otherwise H-terminated Si(001)-2×1, band of the scissor of SiH2 bonded to Ge and Si (one mode per cell) at the reacting site after the step Si2H6(g) → Si2H5* + H* (at the two atoms of one dimer (bare Si and bare Ge)), computational cell 2.4 nm² in area by PBEsol (remark: not checked against measurements; the product may have lower forms; rough, from few k-points) => infrared band strength per cell, summed over the two in-plane axes 6.9 km/mol
amorphous SiO2 with 4.1 OH per nm², band of the O-H stretch of OH bonded to Si (one mode per cell) at the reacting site after the step O-H* + O-Hf(NEtMe)3* → (O)2Hf(NEtMe)2* + HNEtMe (earlier: Hf(NEtMe)4 binds at O-H and loses NEtMe as HNEtMe), 1.5 nm² cell by r2SCAN+rVV10 (remark: not checked against measurements; one small patch, and a learned potential made the glass; the product may have lower forms) => IIR per cell (E ⊥ surface) 0.6 km/mol
(0001) face of beta-Si₃N₄ carrying 6.0 NH₂ sites and 6.0 NH sites per nm², band of the rock of CH3 bonded to C (the higher in wavenumber of 2 such; 2 modes per cell) at the reacting site after the step N-H* + Hf(MeCp)2Me(OMe) → N-Hf(MeCp)2(OMe)* + CH4, computational cell 1.5 nm² in area by PBEsol (remark: not checked against measurements; the product may have lower forms) => IIR per cell (E ⊥ surface) 4.0 km/mol